[DFT-PBE] MgZnGeO4 (space group C2/m, No. 12), N substitutional on O (site 1 of 3), 4.17% N: total spin moment ms of the cell = 0.999 μ_B, max. atomic spin moment ms = 0.383 μ_B
[rev-vdW-DF2] rhombohedral Sb2Te3 (space group R-3m), neutral Sb vacancy, 35-atom cell (remark: doubtful): total spin moment ms of the cell = 0.002 μ_B, max. atomic spin moment ms = 0.000 μ_B
[DFT-PBE] cubic cobaltosic oxide, Fe substitutional on Co (4-fold site), 1 in 12 (remark: doubtful: the moment doesn't fit the electron count, so bands are partly filled on this k-mesh): total spin moment ms of the cell = 1.132 μ_B, max. atomic spin moment ms = 3.310 μ_B
[hybrid DFT (HSE06)] ZrSiC2 (space group P3m1), As substituting for C (site 2 of 6), 1 in 24 (remark: doubtful): total spin moment ms of the cell = 1 μ_B
[DFT (LDA)] lutetium orthoaluminate (space group R32, No. 155), P substitutional on O (next to 2 Al and 2 Lu), 4.17% P: total spin moment ms of the cell = 0.999 μ_B, max. atomic spin moment ms = 0.251 μ_B
[DFT (LDA)] GeSn5N8 (space group F-43m, No. 216), Sb substitutional on Sn (4-fold site), 20% Sb (remark: doubtful): total spin moment ms of the cell = 0.151 μ_B, max. atomic spin moment ms = 0.024 μ_B
[DFT-PBE] calcite-type GaBO3 (space group R-3c), Ge substituting for B, 1 in 8: total spin moment ms of the cell = 1 μ_B, max. atomic spin moment ms = 0.340 μ_B
[r²SCAN+rVV10] Ga2SeS (space group P-6m2, No. 187), Cl substitutional on S, 1 in 8 (remark: doubtful: the moment doesn't fit the electron count, so bands are partly filled on this k-mesh): total spin moment ms of the cell = 0.778 μ_B, max. atomic spin moment ms = 0.060 μ_B
[DFT-PBE] Mg7ZnO8 (space group Cmmm, No. 65), N substitutional on O (site 2 of 4), 1 in 16: total spin moment ms of the cell = 1 μ_B, max. atomic spin moment ms = 0.445 μ_B
[DFT (LDA)] ilmenite-type lithium metaniobate (space group R-3, No. 148), Pb substitutional on Li, 1 in 8: total spin moment ms of the cell = 0.994 μ_B, max. atomic spin moment ms = 0.312 μ_B
[hybrid DFT (HSE06)] MgPbC2N4 (space group C2/m), neutral C vacancy, 32-atom cell (remark: doubtful): total spin moment ms of the cell = 0.500 μ_B, max. atomic spin moment ms = 0.103 μ_B
[DFT-PBE] Ga2Al2GeO8 (space group Cm, No. 8), neutral Al vacancy (6-fold site), 26-atom cell: total spin moment ms of the cell = 2.998 μ_B, max. atomic spin moment ms = 0.561 μ_B
[DFT-PBEsol] In2Al5As7 (space group I-4m2), neutral Al-on-As antisite (site 4 of 4), 28-atom cell (remark: doubtful): total spin moment ms of the cell = 0.496 μ_B, max. atomic spin moment ms = 0.044 μ_B
[optB88-vdW] Co4GeSi3 (space group R3, No. 146), Zn substitutional on Co (next to 6 Co, 1 Ge and 6 Si), 1 in 16 (remark: doubtful): total spin moment ms of the cell = 0.295 μ_B, max. atomic spin moment ms = 0.025 μ_B
[DFT-PBE] Rb3TaO8 (space group I-42m, No. 121), neutral Rb vacancy (8-fold site), 24-atom cell: total spin moment ms of the cell = 1 μ_B, max. atomic spin moment ms = 0.071 μ_B
[DFT-PBE] tetragonal SiS2 (space group I-42d), As substituting for S, 25% As: total spin moment ms of the cell = 1 μ_B, max. atomic spin moment ms = 0.358 μ_B
[DFT-PBEsol] ZnAlGaSe4 (space group I-4, No. 82), Ge substitutional on Ga, 1 in 5: total spin moment ms of the cell = 1 μ_B, max. atomic spin moment ms = 0.148 μ_B
[DFT-PBE] Hf3ZrO8 (space group I-42m, No. 121), neutral Hf vacancy (site 2 of 2), 24-atom cell (remark: doubtful): total spin moment ms of the cell = 4.001 μ_B
[DFT-PBEsol] Zn3S2Se (space group P3m1, No. 156), In substitutional on Zn (site 6 of 6), 1 in 18 (remark: doubtful: the cell isn't fully relaxed): total spin moment ms of the cell = 0.875 μ_B, max. atomic spin moment ms = 0.143 μ_B
[DFT-PBE] α-cristobalite silicon(IV) oxide (space group P43212, No. 96), neutral interstitial H atom, 24-atom cell: total spin moment ms of the cell = 1 μ_B, max. atomic spin moment ms = 0.825 μ_B
[DFT (r2SCAN)] W2Mo2S7Te (space group P3m1, No. 156), neutral Mo vacancy (next to 3 S and 3 Te), 36-atom cell (remark: doubtful): total spin moment ms of the cell = 0.320 μ_B, max. atomic spin moment ms = 0.105 μ_B
[MS2] FeTeSe (space group Pmn21, No. 31), neutral Fe vacancy, 24-atom cell (remark: doubtful: the moment doesn't fit the electron count, so bands are partly filled on this k-mesh): total spin moment ms of the cell = 1.846 μ_B, max. atomic spin moment ms = 0.473 μ_B
[PBE+D3] Al5P4As (space group R3m, No. 160), neutral Al vacancy (site 3 of 5), 70-atom cell: total spin moment ms of the cell = 3 μ_B, max. atomic spin moment ms = 0.563 μ_B
[DFT (LDA)] cotunnite (PbCl2) (space group Pnma), Au substituting for Pb, 1 in 8: total spin moment ms of the cell = 1 μ_B, max. atomic spin moment ms = 0.375 μ_B
[DFT-PBEsol] chalcopyrite magnesium silicon arsenide (space group I-42d, No. 122), neutral Mg-on-Si antisite, 32-atom cell (remark: doubtful: the moment doesn't fit the electron count, so bands are partly filled on this k-mesh): total spin moment ms of the cell = 1.133 μ_B, max. atomic spin moment ms = 0.073 μ_B
[hybrid DFT (HSE06)] Sr2ZrRuO6 (space group I4/m, No. 87), neutral Sr vacancy, 30-atom cell: total spin moment ms of the cell = 8 μ_B, max. atomic spin moment ms = 1.945 μ_B
[PBE+D3(BJ)] anhydrous calcium sulfate (space group Pmn21, No. 31), neutral Ca vacancy, 24-atom cell: total spin moment ms of the cell = 2 μ_B, max. atomic spin moment ms = 0.291 μ_B
[DFT-PBE] Al3As2Sb (space group P3m1), neutral Sb vacancy (site 2 of 2), 36-atom cell (remark: doubtful: the moment doesn't fit the electron count, so bands are partly filled on this k-mesh): total spin moment ms of the cell = 0.875 μ_B, max. atomic spin moment ms = 0.052 μ_B
[hybrid DFT (HSE06)] CuIn2O4 (space group I41/amd, No. 141), neutral In vacancy, 28-atom cell: total spin moment ms of the cell = 7 μ_B, max. atomic spin moment ms = 0.931 μ_B
[DFT-PBEsol] KMgH3 (space group Pm-3m), neutral Mg vacancy, 40-atom cell (remark: doubtful: the moment doesn't fit the electron count, so bands are partly filled on this k-mesh): total spin moment ms of the cell = 0.889 μ_B, max. atomic spin moment ms = 0.064 μ_B
[DFT-PBEsol] Ga3Al4P7 (space group R3m), Sn substituting for P (site 4 of 7), 14.3% Sn (remark: doubtful): total spin moment ms of the cell = 0.303 μ_B, max. atomic spin moment ms = 0.062 μ_B
[hybrid DFT (HSE06)] WSSe (space group P-6m2, No. 187), neutral W-on-Se antisite, 24-atom cell (remark: doubtful): total spin moment ms of the cell = 0.500 μ_B, max. atomic spin moment ms = 0.518 μ_B